Calculated properties

r²SCAN predicts that Pd2AgSe in Cmcm has a formation energy of -0.1 eV/atom.
r²SCAN gives Cs2InPu3O12 in R-3m a formation energy of -2.4 eV/atom.